Within r²SCAN+rVV10, an unsupported 6-cation-layer Hf$_{0.5}$Zr$_{0.5}$O$_2$ (001) slab cleaved from the antipolar Pbca phase (indexed on a 10.0 × 5.2 × 5.1 Å cell, Hf and Zr in alternate planes, at -3% biaxial strain, bare) (remark: not checked against measurements) is found to have an average metal–oxygen bond distance for surface O bonded to 2 cations of 2.00 angstrom, an average q$_{Bader}$ of surface O bound to 2 cations of -1.27 e, an average metal–oxygen bond distance for surface O bonded to 3 cations of 2.12 angstrom, an average q$_{Bader}$ of surface O bound to 3 cations of -1.31 e, an average metal–oxygen bond distance for surface O bonded to 4 cations of 2.19 angstrom and an average q$_{Bader}$ of surface O bound to 4 cations of -1.35 e.

Within r²SCAN+rVV10, a slab model of the monoclinic ZrO$_2$ (110) surface (P21/c, free-standing, 8 cation layers) (in-plane lattice relaxed, with areas as cut, bare) (remark: not checked against measurements) is found to have an average metal–oxygen bond distance for surface O bonded to 2 cations of 1.99 angstrom, an average q$_{Bader}$ of surface O bound to 2 cations of -1.25 e, an average metal–oxygen bond distance for surface O bonded to 3 cations of 2.12 angstrom and an average q$_{Bader}$ of surface O bound to 3 cations of -1.32 e.

a freestanding (101)-oriented HfO$_2$ thin film 4 cation layers thick, cut from the ferroelectric orthorhombic Pca2_1 phase (polar axis c, bare) was studied in r²SCAN+rVV10 (remark: not checked against measurements), where its mean M–(μ_2-O) bond distance on the face with negative bound charge equals 1.99 angstrom, its Bader charge averaged over O atoms bound to 2 cations on the face with negative polarization charge equals -1.25 e, its mean M–(μ_3-O) bond distance on the face with negative bound charge equals 2.11 angstrom and its Bader charge averaged over O atoms bound to 3 cations on the face with negative polarization charge equals -1.30 e.

Within r²SCAN+rVV10, an unsupported orthorhombic TiO$_2$(001) film (α-PbO$_2$ type, Pbcn, 2 cation layers) (indexed on a 4.5 × 5.5 × 4.9 Å cell, bare) (remark: not checked against measurements; the film left that phase as it relaxed, and what it became depends on the search) is found to have an average metal–oxygen bond distance for surface O bonded to 2 cations of 1.82 angstrom, an average q$_{Bader}$ of surface O bound to 2 cations of -1.09 e, an average metal–oxygen bond distance for surface O bonded to 3 cations of 2.00 angstrom and an average q$_{Bader}$ of surface O bound to 3 cations of -1.19 e.